Calculated properties

crystal & symmetry & case & functional & theoretical band gap [eV] \\
\hline
Ag$_{16}$AuIn$_{15}$Te$_{24}$Se$_{8}$ & P1 & - & HSE06 & 0.0 \\
BiSbS3 & Pnma & - & G0W0 with spin-orbit coupling & 1.4 \\
Bi2O2Se & I4/mmm & - & r2SCAN & 0.8 \\
PdSnSe3 & C2/m & - & r²SCAN+rVV10 & 0.8 \\
Sr$_{7}$PbTi$_{12}$O$_{32}$ & Cm & - & HSE06 & 3.7 \\
RhBO$_{3}$ & R$\bar{3}$c & start: r²SCAN & GW (G0W0@r²SCAN) & 2.9 \\
I-Cu$_{2}$MoS$_{4}$ & I$\bar{4}$2m & - & r²SCAN+D4 & 1.2 \\
wurtz-stannite Li$_{2}$CdGeO$_{4}$ & - & - & DD-r²SCANH with spin-orbit coupling & 5.7 \\
Mg$_{2}$CdZnO$_{4}$ & Pmn2$_{1}$ & - & r2SCAN & 2.0 \\
pyrochlore Lu$_{2}$V$_{2}$O$_{7}$ & - & - & HSE06 & 2.1 \\
Fe$_{8}$Al$_{2}$Si & C2/m & - & r2SCAN & 0.0 \\
Bi$_{3}$SbS$_{6}$ & R3m & - & HSE06+D3 & 1.0 \\
Ga$_{24}$ZrSi$_{7}$C$_{8}$N$_{24}$ & Cm & - & r²SCANh & 3.5 \\
Ti3MoB4 & Amm2 & - & r2SCAN & 0.0 \\
Sr$_{3}$Pd$_{2}$O$_{5}$ & Immm & - & HSE06 & 1.5 \\
LaSbO4 & P21/c & - & DD-RSH-CAM with spin-orbit coupling & 5.4 \\
Nb2CSe2 & P-3m1 & - & vdW-DF-cx & 0.0 \\
ScO & Pmmn & - & PBEsol & 0.0 \\
Cd$_{2}$ZnS$_{3}$ & Imm2 & - & evGW0 & 2.8 \\
WSi15C16 & Cm & - & HSE06 & 1.6 \\
HgZn$_{7}$Te$_{8}$O$_{32}$ & C2 & - & HSE06 with spin-orbit coupling & 2.1 \\
GdBiTe$_{3}$ & R3m & - & HSE06 & 1.4 \\
CoNbO$_{4}$ & C2/m & - & HSE06 & 3.4 \\
Sr$_{8}$V$_{6}$O$_{19}$ & Pmmm & - & r2SCAN & 0.0 \\
CsSrI$_{3}$ & Cmcm & - & DD-RSH-CAM with spin-orbit coupling & 6.0 \\
Rb$_{2}$Pt(IO$_{3}$)$_{6}$ & R$\bar{3}$ & - & HSE06 & 4.1 \\
CaNbO4 & P-1 & - & HSE06 & 4.8 \\
Ca2GaSe4 & P21/c & - & r²SCAN+rVV10 & 0.9 \\
Sr5Bi2O2 & Ima2 & - & HSE06 & 1.6 \\
ordered Sc$_{0.125}$Al$_{0.875}$N & Cm & - & HSE06 & 5.4 \\
Ca3Cd4Sn4 & Immm & - & r²SCAN+rVV10 & 0.0 \\
Ba3BiP & P21/c & - & HSE06 & 1.1 \\